Formula & Case & Method & Remark & Result \\
\hline
N2 on the pristine trigonal α-quartz SiO2 (0001) surface closed by siloxane bridges & not dissociated, surface concentration 0.70E14 cm-2 & ωB97M-V//r2SCAN+rVV10 & not checked against measurements & adsorption energy E_ads (negative = exothermic) -0.12 eV \\
AsH3 adsorbed on chlorinated monoclinic HfO2(-111), with 2.3 terminal Cl and 6.9 bridging Cl per nm² & coverage 0.76 per nm², intact & rev-vdW-DF2//r2SCAN+rVV10 & not checked against measurements & adsorption energy E_ads (negative = exothermic) -0.20 eV \\
HNMe2 adsorbed on amorphous Al2O3 with 7.2 OH per nm² & coverage 0.90 per nm², intact & RPBE-D3//r2SCAN+rVV10 & not checked against measurements; one small patch, and a learned potential made the glass; the surface is metastable, as it has a lower form & adsorption energy E_ads (negative = exothermic) -1.40 eV \\
N2H4 adsorbed on Mo(110) precovered with 12.5 NH per nm² & 1.12 nm² cell & RPBE//rev-vdW-DF2 & the same calculation in rev-vdW-DF2 missed its lab check on clean surfaces & E_ads (negative if bound) 0.17 eV; change in adsorption energy relative to the clean surface (positive = weaker binding) 1.08 eV \\